DFT results

We ran r²SCAN with semicore states on a Zn atom (bonded to 4 O at 1.90 to 2.06 Å) (the higher in coupling of 2 such) in amorphous ternary oxide containing indium and zinc in a mole ratio of 1 to 2 (defect-free quenched configuration #5) (remark: such values missed their lab check; a learned potential made the glass) and found that its ⁶⁷Zn NMR quadrupolar coupling parameter C_Q is 22.9 MHz.
When a Zn atom (bonded to 4 O; 2.99 Å from the defect) at interstitial H (charge -1; as a hydroxyl; nearest metals Zn at 2.6 Å, Zn at 2.6 Å, Zn at 2.6 Å, Ga at 2.6 Å and Zn at 2.8 Å) in amorphous In-Ga-Zn oxide (In:Ga:Zn = 1:3:6) is calculated with r²SCAN (remark: such values missed their lab check; a learned potential made the glass; it may ionize in a larger cell; metals trap two of the electrons, and in HSE06 such forms are almost never as stable as charge +1; includes a lasting rearrangement of the glass), the ⁶⁷Zn NMR quadrupolar coupling parameter C_Q is 23.2 MHz and the EFG tensor asymmetry is 0.50.
We ran LAK on r²SCAN geometries on a Zn atom (bonded to 4 O at 1.95 to 2.02 Å) in amorphous Ga-Zn oxide (Ga:Zn = 1:2) (defect-free, quenched sample 6) (remark: such values missed their lab check; a learned potential made the glass) and found that its ⁶⁷Zn NMR quadrupolar coupling parameter C_Q is 22.4 MHz.